Calculations on a regular Si-Si bond with added F near the interface of SiO2 on Si(001) (at a depth of 0.2 Å in amorphous SiO2 from interface 2) with HSE06 (remark: one site in one model; a metastable level; the passivant doesn't stay bonded at the defect; this method missed its lab check) yield a (+1/0) charge transition level above the Si VBM of 0.79 eV and a (0/-1) charge transition level above the Si VBM of 0.47 eV.